| compound | space group | system | functional | result |
|---|---|---|---|---|
| tau-Nb2Ni21B6 | - | non-spin-polarized | r²SCAN | formation energy -0.31 eV per atom |
| MnAl2 | I4/mmm | - | PBEsol | formation energy -0.20 eV per atom |
| Ta4W | I4/m | - | r2SCAN, from the Fermi surface | mean plasma frequency 6.48 eV |
| ThCu2Zn9 | I41/amd | - | r²SCAN | bulk modulus 112 GPa |